A substitutional gold dopant neighboring interstitial sodium in silicon (charge -1, spin 1/2, about C1 symmetry, nucleus: Au with 4 Si at 2.33 to 2.50 Å and 1 Na at 2.57 Å, part of the defect, 2.5 Å from the atom with the most spin) was studied in r2SCAN on HSE06 geometries (remark: transition-metal guests' couplings missed their lab check; the orbital term is left out, and may be large), where its isotropic ¹⁹⁷Au hyperfine coupling a equals -16.9 MHz and its axial ¹⁹⁷Au hyperfine coupling b (A∥ = a + 2b) equals 16.1 MHz.

Gold at the magnesium position in magnesium oxide (charge +1, spin 1, about Oh symmetry, nucleus: Au with 6 O at 2.17 Å, part of the defect and with the most spin) was studied in PBEsol on HSE06 geometries (remark: transition-metal guests' couplings missed their lab check; the orbital term is left out, and may be large), where its isotropic ¹⁹⁷Au hyperfine coupling a equals -94.7 MHz and its axial ¹⁹⁷Au hyperfine coupling b (A∥ = a + 2b) equals 0.00 MHz.

Within PBEsol on HSE06 geometries, gold at the gallium position in gallium nitride (charge -1, spin 1/2, about C3v symmetry, nucleus: Au with 4 N at 2.15 to 2.22 Å, part of the defect and with the most spin) (remark: transition-metal guests' couplings missed their lab check; the orbital term is left out, and may be large) is found to have an isotropic ¹⁹⁷Au hyperfine coupling a of -57.0 MHz and an axial ¹⁹⁷Au hyperfine coupling b (A∥ = a + 2b) of 23.9 MHz.

Within PBEsol on HSE06 geometries, gold at the aluminum position in α-alumina (space group R3̄c, No. 167) (charge 0, spin 1, about C3 symmetry, nucleus: Au with 6 O at 2.06 to 2.16 Å, part of the defect and with the most spin) (remark: transition-metal guests' couplings missed their lab check; the orbital term is left out, and may be large) is found to have an isotropic ¹⁹⁷Au hyperfine coupling a of -93.0 MHz and an axial ¹⁹⁷Au hyperfine coupling b (A∥ = a + 2b) of -1.43 MHz.

Gold at the zirconium position in monoclinic zirconia (space group P2₁/c, No. 14) (charge -2, spin 1/2, about C1 symmetry, nucleus: Au with 4 O at 2.06 to 2.22 Å, part of the defect and with the most spin) was studied in r2SCAN on HSE06 geometries (remark: transition-metal guests' couplings missed their lab check; the orbital term is left out, and may be large), where its isotropic ¹⁹⁷Au hyperfine coupling a equals -189 MHz and its axial ¹⁹⁷Au hyperfine coupling b (A∥ = a + 2b) equals -23.7 MHz.